DFT results

MoVCrO6 [Cmmm] was studied in r2SCAN+U, where its total magnetic moment per atom equals 0.56 Bohr magnetons per atom.
Within DFT (PBE), Sc4Ni7Si6 [Im-3m] is found to have a total magnetic moment per atom of 0.00 Bohr magnetons per atom.
TlSe-type InTlS2 was studied in r2SCANh, where its total magnetic moment per atom equals 0.00 Bohr magnetons per atom.
AlBaPH2 [Pnma] was studied in r2SCAN+rVV10, where its total magnetic moment per atom equals 0.00 Bohr magnetons per atom.
NbCoO4 [C2/m] was studied in r2SCAN meta-GGA, where its total magnetic moment per atom equals 0.00 Bohr magnetons per atom.
Li3PtPb [R3m] was studied in r2SCAN meta-GGA, where its total magnetic moment per atom equals 0.00 Bohr magnetons per atom.
Within HSE06 hybrid DFT, CsClO3 [R3m] is found to have a total magnetic moment per atom of 0.00 Bohr magnetons per atom.
Eu2FeP2 [P-3m1] was studied in r2SCAN+rVV10 (remark: the magnetic order is undecided), where its total magnetic moment per atom equals 2.01 Bohr magnetons per atom.
Within r2SCAN meta-GGA, PtZrP [P63/mmc] is found to have a total magnetic moment per atom of 0.00 Bohr magnetons per atom.
Within DFT (PBE), Na3BF4I2 [I-42m] is found to have a total magnetic moment per atom of 0.00 Bohr magnetons per atom.
Cd(VO)2(PO4)2 [Fdd2] was studied in r2SCAN+U (remark: the magnetic order is undecided), where its total magnetic moment per atom equals 0.13 Bohr magnetons per atom.
Within r2SCAN+rVV10, Rb2Sr2NF3 [R-3m] is found to have a total magnetic moment per atom of 0.00 Bohr magnetons per atom.
AlNiO2 [R-3m] was studied in r2SCAN+U (remark: the magnetic order is undecided), where its total magnetic moment per atom equals 0.25 Bohr magnetons per atom.
KHClF [Ima2] was studied in r2SCAN meta-GGA, where its total magnetic moment per atom equals 0.00 Bohr magnetons per atom.
Within r2SCAN meta-GGA, MnKF5 [P4/mmm] is found to have a total magnetic moment per atom of 0.00 Bohr magnetons per atom.
Within r2SCAN+rVV10, VCr2LuS6 [R-3] is found to have a total magnetic moment per atom of 0.80 Bohr magnetons per atom.